First-principles data

[LDA] ordered Hf0.5Zr0.5O2 (space group P-4m2), under biaxial strain of +3% in the (100) plane: computed min. direct gap = 4.223 eV